DFT results

Formula, Symmetry, Case, Theory, Remark, Result
CaAgAsO4, Cmcm, "molybdenum on the arsenic site (Mo_As), substitution level 1/4", r²SCAN, -, unit-cell parameter a 5.924 Å; lattice parameter b 9.368 Å; c 7.147 Å; mean dopant-site bond length (CN = 4) 1.818 Å; relative change in volume per atom 2.199 %
HfCu2In(110), Fm-3m, 4.5 Å thick, WC, doubtful: it includes the strain energy of another functional's geometry, specific surface energy 1.71 J m⁻²
chalcostibite CuSbS2, -, "carbon on the sulfur site (C_S) (3-fold site), substitution level 1/16", r²SCAN, -, unit-cell parameter a 6.061 Å; lattice parameter b 3.755 Å; c 14.50 Å; mean dopant-site bond length (CN = 3) 2.026 Å; relative change in volume per atom -1.831 %
TaNbC2, P-1, "neutral niobium vacancy (V_Nb) (site 1 of 2), supercell of 32 atoms", r²SCAN, -, D(E) averaged from about 0.4 eV below to about 0.4 eV above E_F 0.297 states/eV per atom
Y2C3N6, R-3c, "bismuth on the yttrium site (Bi_Y), substitution level 1/8", B1WC, -, calculated maximum bandgap in the neighbourhood of the Fermi energy 4.449 eV; calculated highest occupied to lowest unoccupied eigenvalue gap 4.449 eV
CeAu4ZnGa, I-4m2, -, WC, -, net magnetic moment μ 0.07 μB/atom
anti-CdI2-type Ta2C, -, "scandium on the tantalum site (Sc_Ta), substitution level 1/18", HSE, -, D(E) averaged from about 0.4 eV below to about 0.4 eV above E_F 0.209 states/eV per atom
Rb2Cd5As4, Cmcm, "neutral As vacancy (site 2 of 2), 44-atom cell, from the pure elements", PET-MAD-S 1.6 (machine-learned potential), -, formation energy E_f 2.16 eV
Cu14ZnGe, Amm2, "neutral copper vacancy (V_Cu) (site 4 of 7), supercell of 48 atoms", r²SCAN, -, average outward displacement of the defect's nearest neighbors -0.024 Å; maximum displacement of a host atom from its unrelaxed position 0.065 Å
Sc4PtCu2Al(11-20), R-3m, 9.2 Å thick, PET-MAD-S 1.6 (machine-learned potential), -, specific surface energy 1.39 J m⁻²
LaPtSn, P31m, "Sb substituting for Sn, 1 in 9", optB88-vdW, doubtful: it includes the strain energy of another functional's geometry, ΔE_sub 0.19 eV
SrNi3Ge2(10-10), P6_3/mmc, 6.9 Å thick, r²SCAN, -, WF 4.17 eV